First-principles data

formula, symmetry, theory, B_0 [GPa]
VMnPd6, P4/mmm, r²SCAN, 169
intermetallic La3YBi4, Cmmm, r²SCAN+rVV10, 54